Calculated properties

With r2SCAN with HSE06 band edges, we obtain for Si-site P in kyanite (Al2SiO5) in P-1 (atomic position 2i: 0.21, 0.7, 0.07) a transition level above valence band (+1/-1) of 6.21 eV, a transition level below conduction band (+1/-1) of 1.49 eV, a transition level above valence band (-1/-3) of 7.23 eV and a transition level below conduction band (-1/-3) of 0.47 eV.